First-principles data

[HISS] Sr₂K₂NiO₂Se₂ (I4/mmm): maximum spin magnetic moment on a single atom = 1.776 Bohr magnetons
[HSE06+D3] hafnium ruthenium iodide (HfRuI₆) (P3̄1m), +0.75% biaxial strain in the (0001) plane (remark: without LO-TO splitting): maximum zone-center phonon frequency (no LO-TO splitting) = 208 cm⁻¹
[DFT (r2SCAN)] Ti-Ga-Sn compound Ti₂GaSn (I4̄m2): cell volume per atom = 18 A^3/atom
[HSE06+D3(BJ)] CuZnCl3 (Cmc21): electron band mass = 0.36 m_e
[rVV10] GeBi₂Te₄ (R3̄m), -1.5% uniaxial strain along [0001], other dimensions held: elastic strain energy = 1.169 meV/atom, uniaxial stress (tension positive) = -0.762 GPa
[hybrid DFT (HSE06)] La-Ni-Al compound LaNi₄Al (Cmmm): E_form = -0.4 eV atom⁻¹; vs experimental value: LaNi4Al (P6/mmm): formation enthalpy = -246.8 kJ/mol (298 K)
[DFT (PBEsol)] In4NAs3 (R3m): electronic density of states near the Fermi level (within about 0.2 eV) = 0.105 states/eV per atom
[DFT (r2SCAN)] chalcostibite CuSbS₂ (Pnma), +1.2% biaxial strain in the (100) plane: maximum distance from S to its first-shell neighbors = 2.431 Å, out-of-plane strain ε_⊥ for the (100) orientation = -0.456 %
[MEAM (force field)] Pd-Al compound PdAl₂ (Fm3̄m) (remark: without LO-TO splitting): maximum zone-center phonon frequency (no LO-TO splitting) = 334 cm⁻¹
[GFN1-xTB (tight binding)] ordered Ge₀.₂₅Si₀.₇₅ (P4̄m2): cell volume per atom = 23 A^3/atom
[hybrid DFT (HSE06)] Ca6Se3O2 (C2/m): lowest optical phonon frequency at Γ (imaginary shown as negative) = 54.43 cm⁻¹
[DFT (r2SCAN)] Cs2SrSn2Se4 (C2/m): E_form = -1.3 eV atom⁻¹
[PET-OMAD-S (machine-learned potential)] half-Heusler HfPtGe, +0.8% biaxial strain in the (111) plane: elastic strain energy = 2.076 meV/atom, direction-averaged in-plane stress σ_ip (positive for tension) = 2.164 GPa
[hybrid DFT (HSE06)] tantalum titanium carbide (TaTiC₂) (Pmmn): electronic density of states near the Fermi level (within about 0.2 eV) = 0.227 states/eV per atom
[PET-MAD-S 1.6 (machine-learned potential)] KSbTe₂ (R3m) (remark: without LO-TO splitting): maximum zone-center phonon frequency (no LO-TO splitting) = 149 cm⁻¹
[DFT (PBEsol)] GaAlB₂N₄ (R3m): electron band mass = 0.41 m_e
[hybrid DFT (HSE06)] Ti-Pt-Al compound TiPt₄Al (Cmmm), +2% biaxial strain in the (001) plane: cell volume per atom = 15 A^3/atom
[r2SCAN+D3(BJ)-ATM] calcium bismuth titanium oxide (CaBi₂TiO₆) (R3): average ε_∞ = 5.667, long-wavelength index of refraction (isotropic average) = 2.381, birefringence (n_e − n_o) = -0.133
[hybrid DFT (HSE06)] beta-NaFeO2-type ZnGeN₂, +2% uniaxial strain along [100], other dimensions held: calculated band gap E_g = 3.2 eV; vs experimental value: unstrained ZnGeN2 (Pna21): band gap = 3.2 eV
[DFT (r2SCAN)] hafnium zirconium titanium phosphide (HfZrTi₂P₂) (I4mm): K_0 = 162 GPa
[PET-OMAD-S+D3(BJ) (machine-learned potential)] Cs₂TeBr₄I₂ (I4/mmm): cell volume per atom = 35 A^3/atom
[HISS] Ti-Rh-Al compound TiRh₂Al₃ (P4/mmm): cell volume per atom = 14 A^3/atom
[hybrid DFT (HSE06)] Cd3ZnS2Se2 (R3m): lattice parameter a = 4.170 Å, c-axis lattice parameter = 41.02 Å, crystallographic density D_x = 5.039 g cm⁻³, average nearest-neighbour interatomic distance = 2.501 Å
[rev-vdW-DF2] CsRbMg2Cl6 (Fm-3m): electron band mass = 0.35 m_e
[DFT (r2SCAN)] wurtzite MgSe, +1.5% uniaxial strain along [1-100]: lattice parameter a = 4.257 Å, c-axis lattice parameter = 6.777 Å, crystallographic density D_x = 3.260 g cm⁻³, average nearest-neighbour interatomic distance = 2.574 Å, shortest bond length from Mg to its first coordination sphere = 2.574 Å, maximum distance from Mg to its first-shell neighbors = 2.580 Å; vs experimental value: unstrained MgSe (halite type, Fm-3m): density = 4.27 g/cm³; unstrained MgSe (hexagonal, P63mc): a = 4.145, c = 6.723 Å
[PET-OMat-S (machine-learned potential)] D023 Pd₃In, +2% uniaxial strain along [001], other dimensions held (remark: without LO-TO splitting): maximum zone-center phonon frequency (no LO-TO splitting) = 183 cm⁻¹
[PET-MAD-S 1.6 (machine-learned potential)] ordered Mg₀.₂Zn₀.₈S (I4̄m2): cell volume per atom = 20 A^3/atom
[optB88-vdW] hexagonal WSi₂ (P6₂22), +2% biaxial strain in the (10-10) plane: elastic strain energy = 15.16 meV/atom, direction-averaged in-plane stress σ_ip (positive for tension) = 8.504 GPa
[GW (G0W0 from PBE)] ordered CaAs₀.₂₅P₂.₇₅ (P1), -1% biaxial strain in the (100) plane: calculated smallest direct gap = 1.970 eV
[hybrid DFT (HSE06)] molybdenum iodide (MoI₃) (C2/m): calculated band gap E_g = 2.8 eV
[optB86b-vdW] titanium vanadium carbide (TiV₂C₂) (R3̄m): electronic density of states near the Fermi level (within about 0.2 eV) = 0.367 states/eV per atom
[MACE-MPA-0 (machine-learned potential)] cesium lead thallium chloride (CsPbTlCl₆) (P312): K_0 = 10 GPa